First-principles data

At the r²SCAN+rVV10 level, the reaction Si-N + HBr → Si-Br + H-N of one molecule with one Si-N bond in silicon-rich amorphous SiN:H containing 13 at.% hydrogen (modeled as Si52N56H16) (at one 1.74 Å bond picked for a low transition state and for a low product, with the attacked Si bonded to 2 N and 2 Si, and the leaving N to 1 H and 2 Si at angles of 113° and 138° to the bond) (remark: barely checked against measurements; the glass is a bond-switching model; probably about 0.2 eV too low, to judge by coupled cluster on molecules; the attacked bond doesn't fully break) shows an energy of the activated complex relative to the free gas and the bare glass of -0.08 eV and an activation energy relative to the molecule's lowest-energy state next to the bond of 0.25 eV. According to transition-state theory on PBEsol with r²SCAN+rVV10's prefactor, a single Cr adatom at a close-packed step on vicinal Ir(100) (remark: the same calculation in r2SCAN+rVV10 missed its lab check on barriers) has a step-edge diffusion hop rate per path along the lower side of the step at 25 °C of 0.39 s⁻¹, a step-edge diffusion hop rate per path along the lower side of the step at 100 °C of 170 s⁻¹, a step-edge diffusion hop rate per path along the lower side of the step at 250 °C of 180000 s⁻¹ and a step-edge diffusion hop rate per path along the lower side of the step at 400 °C of 8.6e+06 s⁻¹. According to rev-vdW-DF2//r²SCAN+rVV10, the removal of one surface atom as Ta(g) on initially bare cubic TaN(100) after substitution of 7.8 N per nm², each by 3 F (surface unit cell of 0.77 nm²) (remark: not checked against measurements; a rebuilt layer, which a real surface needn't reach; an upper bound; r2SCAN+rVV10's magnetism here may be an artefact; the slab may be too thin; the starting surface has a lower form) has a ΔE_rem (minimum over sites found, any ligands supplied by the surface) of 10.58 eV. According to GGA-PBEsol, F segregated to the Σ17 (530)[001] symmetrical tilt grain boundary in body-centered cubic Mo (1.15 at/nm² of solute) (remark: the same calculation in r2SCAN missed its lab check) has a solute segregation energy from its most stable site in bulk Mo to the most favourable segregation site (negative for exothermic segregation) of -2.21 eV. At the DFT-LDA level, polar o-Hf0.5Zr0.5O2 co-doped on the cation sublattice with Sc (12.5%) and W (6.25%) (stress-free, Hf13Zr13Sc4W2O64 SQS supercell, one configuration) shows an average clamped static dielectric constant of 24.0, an εa at fixed strain (static, long axis) of 20.8, a static dielectric tensor component ε22 at constant strain of 26.5 and a κ along the polar axis c (static, fixed strain) of 24.8. At the PBEsol with a finer k-mesh on r²SCAN+rVV10 geometries level, a shorted capacitor of wurtzite Al0.67Sc0.33N (0001) on Pt(111) and under Ti(0001) (8 cation planes thick, ordered alloy with zigzag chains of the rarer cation, fcc Pt and hcp Ti strained to fit the film, single domain, at the top electrode) (remark: the same calculation in r2SCAN+rVV10 missed its lab check; an electrode reconstructed; an interface reacted; includes any change in the interface's bonding) shows a change in electron barrier height on polarisation reversal (pointing away from the electrode minus towards it) of 0.26 eV. At the r²SCAN level, ZrO2 (space group P21/c) (baddeleyite structure, axes a < b < c, β = 99°, in tension along [001], other stresses relaxed) (remark: past the peak, where the crystal may have given way) shows a transverse strain ε_[010] under an applied tensile strain of 8.4% of -3.1 %. At the PBEsol on HSE06 geometries level, Si-site B neighboring Hf-site Y in hafnon (hafnium silicate) (charge -1, spin 1/2, about Cs symmetry, nucleus: Si with 4 O at 1.62 to 1.63 Å, 4.84 Å from the atom with the most spin) shows an atomic spin population (Voronoi partitioning) of 0.000 electrons. According to optB88-vdW//rev-vdW-DF2, CH3CH2I* → C2H5* + I* on Pt(111) (remark: the same calculation in rev-vdW-DF2 missed its lab check; further bonds break past the saddle) has a forward barrier Ea,fwd, referenced to the adsorbed reactant of 0.29 eV and a saddle-point energy with respect to the gaseous reactant of -0.90 eV. According to DD-r²SCAN, S-site C in 2H-tungsten disulfide (spin-polarized, total moment 0 μB at charge state 0 and 1 μB at charge state -1) has a mass-weighted displacement ΔQ between charge states 0 and -1 of 0.81 amu^½ Å and a largest atom displacement on changing charge state, 0/-1 of 0.10 Å. According to r²SCAN molecular dynamics, the recoil ejection of SiBr from the surface of Si(111) with one Si-H bond per outermost atom, of which 2.6 per nm² are converted to Si-Br (single trajectory, recoil energy 18.73 eV, whole SiBr group kicked along the outward surface normal, 3 Si–Si bonds to the surface, group's Si atom 2.25 Å below the topmost atom, 1.15 nm² cell, 0 K) has a pull-back force on SiBr at 73.88 fs of 1.36 eV/Å, a pull-back force on SiBr at 86.32 fs of 0.75 eV/Å and a pull-back force on SiBr at 99.38 fs of 0.32 eV/Å. According to DD-RSH-CAM, an interstitial Cu atom in rutile germanium dioxide (remark: a lower state may be missing; this method missed its lab check on levels) has a zero-phonon line for hole capture in charge state +1 of 4.51 eV, a lattice reorganization energy λ (h⁺ capture, initial q = +1) of 1.85 eV, a mean phonon energy of the q → q + 1 hole-capture transition with q = +1 of 62 meV, a crossing-point barrier for nonradiative multiphonon hole capture by the center in charge state +1 of 0.95 eV, an emission peak energy for radiative hole capture in charge state +1 of 2.65 eV and a luminescence band width at 300 K for capture of a hole by the defect with charge +1 of 0.88 eV. At the rev-vdW-DF2 level, the band of the O-H stretch of hydrogen-bonded OH bonded to two Hf (one mode per cell) at the reacting site after the step O-H* + RuCp2 → O-Ru(C5H5)* + CpH on hydroxylated (-111) face of monoclinic-phase HfO2 with singly coordinated OH at 2.3 nm⁻² and bridging OH at 2.3 nm⁻² (1.3 nm² supercell) (remark: the product may have lower forms) shows a mean bond length ⟨r⟩ of the stretching bonds of 1.005 Å. According to rev-vdW-DF2 with spin-orbit coupling, a parallel bilayer of CaI2 in AbC BcA stacking (sites lettered from the bottom, anions in capitals) (remark: not checked against measurements) has a vacuum-aligned VBM at Γ (upper-side vacuum) of -6.420 eV, a fraction of the VBM state localized on layer 1 from the bottom of 50 %, a fraction of the VBM state localized on layer 2 from the bottom of 50 %, a M-point conduction-band minimum (CBM) measured from the upper-surface vacuum level of -3.118 eV, a projected weight of the lowest-energy conduction band state on layer 1 from the bottom of 50 % and a projected weight of the lowest-energy conduction band state on layer 2 from the bottom of 50 %. At the HSE level, V_O + H near the interface of a-ZrO2 on a-Al2O3 (1.8 Å deep in a-ZrO2, measured from interface 1) (remark: one site in one model; the passivant doesn't stay bonded at the defect; its depth differs with its charge; this method missed its lab check) shows an isotropic 91Zr hyperfine parameter at the most spin-polarized atom in charge state +2 of -41.0 MHz. At the LAK on r²SCAN geometries level, an O atom (bonded to 3 In and 1 Ga; 3.82 Å from the defect) at interstitial H (charge -1; as H on metal; nearest metals In at 1.8 Å, Ga at 1.9 Å, Zn at 2.5 Å, Zn at 3.2 Å and In at 3.3 Å) in a-In–Ga–Zn–O with cation ratio In:Ga:Zn = 2:1:3 (remark: such values missed their lab check; a learned potential made the glass; usually not the lowest form at this charge; includes a lasting rearrangement of the glass) shows a ¹⁷O NMR quadrupolar coupling parameter C_Q of 2.55 MHz. According to HISS, V_O + H near the interface of a-HfO2 on a-Al2O3 (5.5 Å deep in a-HfO2, measured from interface 1) (remark: one site in one model; a lower structure may be missing; the passivant doesn't stay bonded at the defect; its depth differs with its charge; not checked against measurements) has an Eb(H) at constant q = +2 (vs. free H atom, Eb > 0 means bound) of 1.11 eV. According to ωB97M-V with measured sublimation enthalpies and rev-vdW-DF2's formation energy of the solid, the reaction 3 Al(C2H5)3(g) + 2 Ni(CO)4(g) → Ni2Al3(s) + 9 C2H4(g) + 8 CO(g) + 9/2 H2(g) (remark: this method missed its lab check) has a reaction enthalpy at 298 K of 6.02 eV. According to r²SCAN ΔSCF, a Zn atom (neighbours O at 1.92, 2.09 and 2.11 Å; H at 1.71 Å; nearest metal Zn at 2.72 Å; 1.71 Å from the defect) at an O vacancy holding two H (charge 0; as two H on metals; the missing O was bonded to 1 Ga and 2 Zn; nearest metals Ga at 1.8 Å, Zn at 2.0 Å, Zn at 2.1 Å, Zn at 2.8 Å and Zn at 3.7 Å) in amorphous Ga-Zn-O with Ga:Zn = 1:1 (remark: not checked against measurements; a learned potential made the glass) has a XPS chemical shift ΔEb of the Zn 2p level relative to its mean in the defect-free film of 0.07 eV. According to ωB97M-V//r²SCAN+rVV10 with a CCSD(T) cluster correction, the etch step (*O)2SiF2 + HF(g) → (*O)SiF3 + *OH (HF breaking the Si-O back bond) on amorphous SiO2 with 4.1 OH per nm² (at a site where one Si atom starts bonded to F at 1.58, F at 1.58, O at 1.59, O at 1.61 Å, 1.45 nm² cell) (remark: not checked against measurements; one patch of a glass that a learned potential made; one site of one small amorphous model; the surface is metastable, as it has a lower form) has an E_ads before reaction (negative = bound) of -0.55 eV. At the transition-state theory on PBEsol with r²SCAN+rVV10's prefactor level, F_1 on Ag(100) (remark: the same calculation in r2SCAN+rVV10 missed its lab check on barriers) shows an adatom hop rate per path along the easy diffusion direction at 25 °C of 1.1e+10 s⁻¹ and an adatom hop rate per path along the easy diffusion direction at 100 °C of 3e+10 s⁻¹. At the RPBE ΔSCF on r²SCAN+rVV10 geometries level, a surface Al atom (bonded to 8 Al, and to N of the adsorbate; 0.1 Å above the adsorbate-free surface's top heavy atom; one of 2 alike) beside intact adsorbed N2O on pristine Al(111) (coverage 0.91 × 10¹⁴ cm⁻²) (remark: its lab check passed, but had no case like this; at best metastable, as a reacted form is lower) shows a BE(Al 2p3/2) relative to the Fermi edge with single-line experimental calibration of 73.00 eV and a ΔEB(Al 2p3/2) relative to the substrate line of 0.35 eV. According to LAK with a full core hole on r²SCAN geometries, an O atom (of a hydroxyl; neighbours In at 2.12 Å (which has 5 O), In at 2.14 Å (5 O); H at 0.981 Å; 0.98 Å from the defect) at interstitial H (charge +1; as a hydroxyl; nearest metals In at 2.6 Å, In at 2.7 Å, In at 2.7 Å, Zn at 2.9 Å and Ga at 3.0 Å) in a-In–Ga–Zn–O with cation ratio In:Ga:Zn = 3:1:2 (1 eV broadening applied, energy calibrant: measured ZnO peak) (remark: not checked against measurements; a learned potential made the glass; the structure isn't a minimum in HSE06) has an O K-edge absorption intensity at the top of peak 1 of 2 (as a cross section) of 0.89 Mb and an absolute height of the 2nd of 2 peaks in the oxygen K-edge absorption spectrum of 1.33 Mb. According to LDA on r²SCAN+rVV10 geometries, a shorted capacitor of polar (Pca21) Hf0.5Zr0.5O2 (111) between Rh(111) electrodes (6 cation planes thick, ordered alloy, fcc Rh strained to fit the film, abrupt single-domain model, polarization counted from cubic fluorite, with 1/2 O added for each outermost cation at its top interface, polarized toward the top interface) (remark: not checked against measurements) has an out-of-plane electric field Ez inside the film (negative if antiparallel to P) of 3.9 MV/cm. According to GGA-PBEsol, Sb-for-Si substitution at the CSL interface of tetragonal MoSi2(110) and WC-type TaN(0001) (N-terminated) (solute coverage 1 atom per 0.71 nm², 4:9 coincidence cell, 0.1° rotation, TaN strained 2.8% and 2.5%) (remark: not checked against measurements; an idealized interface, with no sites tried inside the TaN; the solute relaxes over 1 Å off that site) has a segregation energy at the most stable site, relative to a substitutional site in bulk MoSi2 (negative = favorable segregation) of -1.53 eV. According to LAK on r²SCAN geometries, an O atom (bonded to 1 In and 2 Zn at 1.87 to 2.05 Å) in amorphous In-Zn-O with In:Zn = 2:1 (melt-quench model no. 6, without defects) (remark: such values missed their lab check; a learned potential made the glass) has a ¹⁷O NMR quadrupolar coupling parameter C_Q of -4.28 MHz. According to PW6B95-D3(BJ)//ωB97X-D3(BJ), the gas-phase ligand exchange VCl4 + Al(C2H5)3 → V(C2H5)Cl3 + Al(C2H5)2Cl (remark: not checked against measurements) has a reaction enthalpy ΔHr (298 K) of -71.3 kJ/mol. At the HSE06 ΔSCF level, an O atom (bonded to 2 Si at 1.61 Å with an angle of 164°; 2.0 Å from the defect's centre; 4.1 Å into the amorphous SiO2 from the interface) at an O vacancy (charge 0; 4.4 Å into the amorphous SiO2 from the interface) in a stack of SiO2/4H-SiC(11-20) interface (remark: atoms' shifts narrowly missed their lab check; one small model of the interface) shows an oxygen 1s binding energy minus its average over the interior of the amorphous SiO2 lacking the defect of -0.16 eV. At the r²SCAN+rVV10 with HSE06 band edges level, Zn-site Co in Mg1 Se2 Zn1 (space group P-4m2) (atomically ordered alloy) (remark: less sure for a partly filled d or f shell; the host's gap may be too narrow; this method missed its lab check) shows a donor level (+1/0) above Ev of 0.22 eV, a donor level (+1/0) below Ec of 2.72 eV, an acceptor level (0/-1) above Ev of 2.67 eV and an acceptor level (0/-1) below Ec of 0.27 eV. At the ωB97X-D3(BJ) level, gaseous PtH(CH3)2(cod)F (cod: 1,5-cyclooctadiene) shows a net dipole moment of 5.33 D. According to HSE06-D3(BJ)//r²SCAN+rVV10, the etch reaction MgF2(s) + en(g) → MgF2(en)(g) (en = ethylenediamine) of MgF2 bulk (space group P42/mnm) (remark: only r2SCAN+rVV10 has a lab check's verdict) has a ΔE_rxn per atom removed (overall reaction) of 2.15 eV. At the r²SCAN with HSE06 band edges level, Zr-site Pt in HZO (HfZrO4) (space group Cmmm) (remark: spin-orbit coupling matters here, and is left out; less sure for a partly filled d or f shell; a charge may not be stable; the host's gap may be too narrow) shows an acceptor level (0/-1) above Ev of 3.30 eV, an acceptor level (0/-1) below Ec of 2.00 eV, a double acceptor level (-1/-2) above Ev of 3.50 eV and a double acceptor level (-1/-2) below Ec of 1.80 eV.